DFT results

According to DFT-HSE06, Sn5C3Ge2 in I-4m2, No. 119 has a heat of formation of 0.7 eV/atom.
According to PET-MAD-S 1.6 (machine-learned potential), antiperovskite Mg3NSb has a heat of formation of -0.8 eV/atom.
According to DFT-HSE06, KLaO2 in P6_3/mmc, No. 194 (remark: doubtful: it includes the strain energy of another functional's geometry) has a heat of formation of -2.7 eV/atom.
According to SevenNet-0 (machine-learned potential), Co2PdSi2 in P4/mbm, No. 127 has a heat of formation of -0.6 eV/atom.
According to vdW-DF3-opt2, Hg2Zn3S2Te3 in R3m (remark: doubtful: it includes the strain energy of another functional's geometry) has a heat of formation of -0.3 eV/atom.
According to r²SCAN+SOC, La2PdCu in P4/mmm, No. 123 has a heat of formation of -0.4 eV/atom.
At the DFT-HSE06 level, ordered In0.2Ga0.8Sb0.4P0.6 in Cm, No. 8 shows a heat of formation of -0.3 eV/atom.
At the DFT-r2SCAN level, ordered Ba1.5Sr1.5Zn in Immm, No. 71 shows a heat of formation of -0.1 eV/atom.